formula & space group & method & mean atomic volume [Å³/atom] \\
\hline
BaY3Pd & Pm-3m & PET-OMAD-S (machine-learned potential) & 33.6 \\
ZnGaPdLa & R3m & optB88-vdW & 21.3 \\